Calculated properties

PBE run on Li8TiO6 [R-3] (remark: doubtful) finished: electron band mass = 3.93 mₑ
PBE run on Li₂SnPbI₆ [P4/m, #83] finished: electron band mass = 0.14 mₑ
PBEsol run on Sr₃ZrTi₂O₉ [P3̄m1, #164], ε_biax = -0.75% in the (112̄0) plane finished: electron band mass = 0.57 mₑ
PBEsol run on MgAl₂TiO₆ [P4/mmm, #123] (remark: doubtful) finished: electron band mass = 0.90 mₑ
PBEsol run on Pb₂TiSiO₆ [P4/mmm, #123] (remark: doubtful) finished: electron band mass = 0.60 mₑ
PBEsol run on Cr4S3Se3 [R3], +0.8% uniaxial strain along [0001] (remark: doubtful: the gap is so narrow that the bands may be inverted) finished: electron band mass = 0.26 mₑ
PW91 run on ordered Zr₀.₅Hf₀.₅O₂ [P2₁, #4] finished: electron band mass = 1.37 mₑ
PBE run on ScPb₂BiO₆ [Imm2, #44] finished: electron band mass = 0.66 mₑ
GLLB-SC run on ScCu₂InO₄ [C2/m, #12], ε_biax = -1% in the (001) plane finished: electron band mass = 0.52 mₑ
RPBE run on HfSi₃O₈ [P3, #143] finished: electron band mass = 0.91 mₑ
PBE+D3 run on ordered Sn₀.₇₅Si₀.₂₅C [P4̄3m, #215], ε_biax = -0.8% in the (001) plane finished: electron band mass = 0.49 mₑ
rVV10 run on AlBNP [P6̄m2, #187] finished: electron band mass = 0.23 mₑ